Calculated properties

## low-density amorphous InGaZnO4 (4.75 g/cm³), Zn atom (with a share of the trapped electrons; neighbours O at 1.93, 1.94 and 2.03 Å; nearest metal In at 2.64 Å; 1.99 Å from the defect) at an O vacancy holding one H (charge -1; as H on metal; the missing O was bonded to 1 In, 1 Ga and 1 Zn; nearest metals In at 2.0 Å, Zn at 2.0 Å, Ga at 2.0 Å, Ga at 3.0 Å and Zn at 3.7 Å)
HSE06 on r²SCAN geometries results
remark: such values missed their lab check; a learned potential made the glass; it may ionize in a larger cell; metals trap two of the electrons, and in HSE06 such forms are almost never as stable as charge +1
quadrupole coupling C_Q of ⁶⁷Zn: -12.1 MHz
field-gradient asymmetry η: 0.10

## (101) surface of α-cristobalite SiO2 with a single-silanol density of 4.9 nm⁻², C atom (in C4H8O; bonded to 3 H and C) of reacted butanal (turned into C4H9O2 (with OH from the slab, on Si)), coverage 0.61 per nm²
PBEsol ΔSCF on r²SCAN+rVV10 geometries results
remark: its lab check passed, but had no case like this; other products may be lower
core-level C 1s binding energy (from the vacuum level of the adsorbate-free surface, calibrated to one measured line): 290.12 eV

## monoclinic P21/c ZrO2 co-doped with Gd (12.5%) and Nb (12.5%) on the cation sublattice, stress-free, one quasi-random Zr24Gd4Nb4O64 cell
hybrid DFT (HSE06) results
mean static permittivity (at fixed strain): 21.2
lowest principal static permittivity (at fixed strain): 17.2
middle principal static permittivity (at fixed strain): 21.8
highest principal static permittivity (at fixed strain): 24.5

## single gas-phase pair of neutral H and Sr atoms, lowest electronic state found, the interaction energy over the bare nuclei's repulsion
scalar-relativistic r²SCAN results
remark: not checked against measurements
screening function (0.6 Å apart): 0.0717
screening function (0.7 Å apart): 0.0521
screening function (0.8 Å apart): 0.0385
screening function (0.9 Å apart): 0.0285
screening function (1 Å apart): 0.0209
screening function (1.1 Å apart): 0.0150

## c-Si, Pt interstitial, neutral
r²SCAN + T-matrix results
remark: not checked against measurements; rough, as an atom is too loosely held to be harmonic
resonant phonon-scattering frequency: 0.48 THz

## the reaction SiBrN(CH3)2* → SiN(CH3)2* + Br* on Si-terminated hexagonal MoSi2(10-11)
r²SCAN+rVV10//rev-vdW-DF2 results
remark: not checked against measurements; the surface itself rearranges
reaction energy (each species adsorbed separately): -0.44 eV

## Si(OEt)4 adsorbed on bare α-Al2O3(0001), coverage 0.73 per nm², intact
r²SCAN+rVV10 results
net Bader charge on the adsorbate: -0.03 e
vacuum level shift on adsorption: -1.10 eV

## Si-terminated fluorite CoSi2(111) with 8.2 H atoms per nm², deposited at random and annealed, mean of 2 samples, cut with its top layer 0.77 Å above the next (Co) layer, 147 Å² surface cell
r²SCAN + Boltzmann transport results
remark: this method missed its lab check on pure metals
diffuseness 1 - p of electron scattering (share of drift momentum lost, 0 if specular): 0.567
added resistivity times thickness per surface of a thick film: 10.70 μΩ cm nm

## Ru(0001) (clean surface), reaction [C2H3O2]* + Ru(chd)(CO)3 → [C2H3O2]Ru(chd)(CO)2* + CO (Ru(chd)(CO)3 = tricarbonyl(1,3-cyclohexadiene)ruthenium) at a full inhibitor layer of acetic acid (bound by AcOH → C2H3O2* + ½ H2; 7.6 per nm²), 1.57 nm² cell
rev-vdW-DF2//r²SCAN+rVV10 results
remark: not checked against measurements; an unconfirmed saddle
transition-state energy (relative to the separated reactants): 1.97 eV
activation barrier (from the adsorbed state): 2.36 eV

## aqueous cleavage of the Zn-O bond of Zn(OH)(H2O)2-OIn(OH)2(H2O) (a cluster model of an oxide of In, Ga, Zn or Sn, such as IGZO or ITO) by oxalic acid, 3 further explicit waters, etchant at 1 mol/L, a path on which the metal first binds the new group
ωB97M-V/SMD//B3LYP-D4 results
remark: this method missed its lab check; includes the metal's uptake of water; the metal may hold too few waters; forms with a further bridge, which can be much lower, were left out
Gibbs energy of the reactant complex relative to the separated reactants (25 °C): -55.3 kJ/mol
Gibbs energy of the first transition state relative to the separated reactants (Zn-O forms, 25 °C): -50.9 kJ/mol
Gibbs energy of the first intermediate relative to the separated reactants (with the bond whole and a new group other than water on the metal, 25 °C): -75.9 kJ/mol
Gibbs energy of the second intermediate relative to the separated reactants (with the bond whole and a new group other than water on the metal, 25 °C): -101.6 kJ/mol
Gibbs energy of the product complex relative to the separated reactants (25 °C): -69.6 kJ/mol

## orthorhombic Si2N2O [No. 36], Fe substitutional on Si, in its lowest form at each charge
hybrid DFT (HSE06) results
remark: the supercell may bias an open shell's anisotropy; not checked against measurements
lowest principal value of the elastic dipole (positive if it expands the crystal) (charge -1, Fermi level at the valence band top): 7.2 eV
middle principal value of the elastic dipole (positive if it expands the crystal) (charge -1, Fermi level at the valence band top): 11.1 eV
highest principal value of the elastic dipole (positive if it expands the crystal) (charge -1, Fermi level at the valence band top): 13.7 eV

## Cu* + AlH(CH3)2I* → Cu(CH3)* + AlH(CH3)I* on Al-terminated θ-CuAl2(001)
rev-vdW-DF2 results
remark: this method missed its lab check; the surface itself rearranges; the saddle is only one stage's, and another may be higher; DFT didn't follow the whole path
activation barrier from the separately adsorbed reactants: 0.55 eV

## anatase-phase TiO2 in which hafnium replaces 1 of the titanium atoms in 8 formula units, stress-free
DFT (LDA) results
remark: the same calculation in r2SCAN+rVV10 missed its lab check; these methods wrongly put other TiO2 phases below rutile
energy relative to the rutile phase: -36.8 meV per formula unit

## amorphous phase of In-Ga-Zn-O with 3:1:1 cation stoichiometry, In atom (bonded to 6 O; 3.88 Å from the defect) at an O vacancy holding one H (charge +1; as H on metal; the missing O was bonded to 1 In and 3 Zn; nearest metals Zn at 2.0 Å, Zn at 2.1 Å, Zn at 2.4 Å, In at 2.5 Å and In at 3.0 Å)
LAK on r²SCAN geometries results
remark: such values missed their lab check, which had only other elements; a learned potential made the glass; the sign means little, as η is near 1
quadrupole coupling C_Q of ¹¹⁵In: -179 MHz

## the reaction CHC* → CH* + C* on Si-terminated NbSi2(10-12)
rev-vdW-DF2 results
C-C distance in the transition state (breaking bond): 2.00 Å
magnitude of the transition state's imaginary frequency (rigid slab): 347 cm-1
net Bader charge on the adsorbate in the transition state: -2.72 e
zero-point correction to the forward barrier: -0.09 eV

## non-crystalline HfO2, reaction Hf-O + NH3 → Hf-NH2 + H-O of one molecule with one Hf-O bond, at one 2.04 Å bond picked as typical, with the attacked Hf bonded to 6 O, and the leaving O to 3 Hf at angles of 103° and 140° to the bond
rev-vdW-DF2 on r²SCAN+rVV10 geometries results
remark: the same calculation in r2SCAN+rVV10 missed its lab check on reaction energies; a learned potential made the glass; other bonds change too; the search is unsure in glasses with a metal; the attacked bond doesn't fully break; counted from a lower form of the glass
reaction energy (from the free gas and the empty glass, negative if favourable): 1.59 eV

## polar o-HfO2 with 6.25% of the cations replaced by Sr, placed by filling adjacent cation planes normal to its b axis in turn, and 3.12% of the O sites vacant for compensation, stress-free, Hf30Sr2O62 cell, uniform polarization reversal through the tetragonal structure
DFT (r2SCAN) results
remark: the same calculation in r2SCAN+rVV10 missed its lab check; the tetragonal structure is no minimum here, so the path may pass by others; real films switch at far lower fields
intrinsic coercive field from the path's steepest slope (forward): 18.4 MV/cm
intrinsic coercive field from the path's steepest slope (backward): 11.3 MV/cm

## CH3 adsorbed on Si-terminated t-WSi2(112)
detailed balance with unit sticking on r²SCAN+rVV10//rev-vdW-DF2 results
remark: the same calculation in rev-vdW-DF2 missed its lab check on binding energies
log10 of the desorption rate constant in s⁻¹ (200 °C): -13.0
log10 of the desorption rate constant in s⁻¹ (300 °C): -8.0
log10 of the desorption rate constant in s⁻¹ (400 °C): -4.4

## single gas-phase pair of neutral Mo and Ba atoms, lowest electronic state found, classical scattering by the repulsive part of the potential, by centre-of-mass energy
scalar-relativistic CCSD(T) results
remark: not checked against measurements; less sure, as one determinant describes the pair poorly
momentum-transfer cross section (at 100 eV): 5.53 Å²
momentum-transfer cross section (at 300 eV): 3.57 Å²
momentum-transfer cross section (at 1000 eV): 1.97 Å²
momentum-transfer cross section (at 3000 eV): 1.06 Å²

## bare Ir(111) slab, N atom (in C3H9AlN; bonded to 3 C and Al) of reacted AlH3(NMe3) (split into C3H9AlN (on Ir) and 3 × H (on Ir)), coverage 0.98 per nm²
r²SCAN ΔSCF on r²SCAN+rVV10 geometries results
remark: its lab check passed, but had no case like this; other products may be lower; the hole is probably overscreened in this small cell
core-level N 1s binding energy (from the Fermi level, calibrated to one measured line): 402.40 eV

## a-SiCN:H with 39 at.% H (modeled as Si36N22C28H54), reaction Si-C + NH3 → Si-NH2 + H-C of one molecule with one Si-C bond, at one 1.9 Å bond picked as typical, with the attacked Si bonded to 1 N and 3 C, and the leaving C to 1 H and 3 Si at angles of 104°, 110° and 121° to the bond, before the molecule comes
r²SCAN+rVV10 results
remark: the glass is a bond-switching model
Bader charge of the attacked Si: 2.82 e
Bader charge of the leaving C: -2.09 e

## gaseous PtOF2⁺, doublet, cation of: difluorooxoplatinum
PBE0-D3(BJ)//ωB97X-D3(BJ) results
electronic energy of the quartet relative to the doublet: 0.47 eV

## amorphous ternary oxide containing indium and zinc in a mole ratio of 1 to 2, O atom (neighbours Zn at 2.02 Å (which has 5 O), Zn at 2.13 Å (5 O), In at 2.17 Å (5 O), In at 2.19 Å (5 O); 2.45 Å from the defect) at an O vacancy (charge 0; the missing O was bonded to 2 In and 3 Zn; nearest metals Zn at 2.0 Å, In at 2.0 Å, Zn at 2.1 Å, In at 2.2 Å and Zn at 2.5 Å)
LAK ΔSCF on r²SCAN geometries results
remark: not checked against measurements; a learned potential made the glass; it may ionize in a larger cell
core-level O 1s binding-energy shift (relative to its element's mean in the defect-free film): -0.20 eV

## Mo(110) (clean surface), MoOF4 adsorbed on a full inhibitor layer of (dimethylamino)trimethylsilane (bound by SiMe3(NMe2) → SiC5H14N* + ½ H2; 2.0 per nm²), 1.54 nm² cell
optB88-vdW//r²SCAN+rVV10 results
remark: not checked against measurements; the inhibitors move aside, over an unknown barrier
molecular adsorption energy (negative if bound): -3.16 eV